DFT results

Calculations on the band of the wag of GeH2 bonded to two Si (mixed with the twist of GeH2 bonded to two Si; one mode per cell) at the reacting site before the step H* + H* → H2(g) (with both atoms from the first of two neighbouring top atoms that aren't dimerised (SiH-H and GeH-H); each site atom also has an outer H) on H-capped (001) face of silicon with 2×1 periodicity (supercell cross-section 2.4 nm²) with rev-vdW-DF2 yield a harmonic vibrational frequency of 559 cm⁻¹.